Computed values

Calculations on monoclinic CaFe<sub>3</sub>O<sub>13</sub>P<sub>3</sub> (space group P2<sub>1</sub>/m) with r2SCAN+U yield an energy of formation of -2.40 eV per atom.
With r2SCAN meta-GGA, we obtain for BaPbSi3O9 (space group P-6c2) an energy of formation of -2.67 eV per atom.
With r2SCAN+rVV10, we obtain for monoclinic MoW<sub>2</sub>TaHfLaS<sub>10</sub> (space group P2<sub>1</sub>/m) an energy of formation of -1.33 eV per atom.
With r2SCAN meta-GGA, we obtain for Be7H12F2 (space group P32) an energy of formation of -0.54 eV per atom.
With r2SCAN meta-GGA, we obtain for orthorhombic IrMnP (space group Pnma) an energy of formation of -0.61 eV per atom.
Calculations on tetragonal ZrY<sub>4</sub>N<sub>5</sub> (space group I4/m) with r2SCAN meta-GGA yield an energy of formation of -1.97 eV per atom.
With r2SCAN meta-GGA, we obtain for Cd4Ti8N7 (space group P-3m1) an energy of formation of -1.46 eV per atom.
With r2SCAN meta-GGA, we obtain for Cu4Zr6N6Se5 (space group R-3m) an energy of formation of -1.33 eV per atom.
Calculations on monoclinic Zr<sub>3</sub>O<sub>3</sub>N<sub>2</sub> (space group Cc) with r2SCAN meta-GGA yield an energy of formation of -2.86 eV per atom.
Calculations on rhombohedral ZrInN<sub>2</sub> (space group R-3m) (without spin polarization) with r2SCAN meta-GGA yield an energy of formation of -0.77 eV per atom.
Calculations on KBC7 (space group Pm) with r2SCAN meta-GGA yield an energy of formation of -0.12 eV per atom.
Calculations on tetragonal CaSO<sub>4</sub> (space group I4<sub>1</sub>/a) with r2SCAN meta-GGA yield an energy of formation of -2.34 eV per atom. Measurements on CaSO4 (β) find a formation enthalpy of -1420.8 kJ/mol (298 K).
With r2SCAN+rVV10, we obtain for cubic Ba<sub>2</sub>Rb<sub>2</sub>Te<sub>3</sub> (space group I2<sub>1</sub>3) an energy of formation of -1.68 eV per atom.
With r2SCAN meta-GGA, we obtain for LiAl2AsS2 (space group Cmc21) an energy of formation of -1.17 eV per atom.
Calculations on monoclinic Ti<sub>2</sub>FeN<sub>3</sub> (space group P2<sub>1</sub>/m) with r2SCAN meta-GGA yield an energy of formation of -1.31 eV per atom.
Calculations on triclinic InFe<sub>15</sub>GdSi<sub>15</sub>O<sub>48</sub> (space group P1) with HSEsol yield an energy of formation of -2.44 eV per atom.
With r2SCAN meta-GGA, we obtain for monoclinic Cu<sub>2</sub>Te (space group C2/m) an energy of formation of -0.06 eV per atom. Measurements on Cu2Te (phase not stated) find a formation enthalpy of -10 kcal/mol (298 K).
With HSE06 hybrid DFT, we obtain for GaAsO4 (space group Pnma) an energy of formation of -1.53 eV per atom. Measurements on GaAsO4 (P3121) find a formation enthalpy of -240.6 kcal/mol (298 K).
Calculations on CuNiVO4 (space group Imma) with r2SCAN+rVV10 yield an energy of formation of -1.75 eV per atom.
Calculations on Cs4BeGa3Ti3O12(AsO4) (space group P1) with HSE06 hybrid DFT yield an energy of formation of -2.37 eV per atom.
With r2SCAN meta-GGA, we obtain for cubic Ge<sub>2</sub>SiN<sub>4</sub> (space group Fd-3m) an energy of formation of -0.32 eV per atom.
Calculations on cubic BeMgCsClF<sub>4</sub> (space group F-43m) with HSE06 hybrid DFT yield an energy of formation of -3.09 eV per atom.
Calculations on monoclinic NH<sub>4</sub>Cd<sub>2</sub>F<sub>5</sub> (space group P2<sub>1</sub>/m) with r2SCAN+rVV10 yield an energy of formation of -1.72 eV per atom.
Calculations on triclinic PbO<sub>2</sub> (space group P-1) with r2SCAN meta-GGA yield an energy of formation of -0.92 eV per atom. Experimentally, PbO2 (rutile, P42/mnm) has a formation enthalpy of -277 kJ/mol (298 K).